DFT results

Within PET-OMAD-S (machine-learned potential), Ta₄WTiC₆ (P3m1, trigonal) is found to have an elastic stiffness c44 of 202.1 GPa.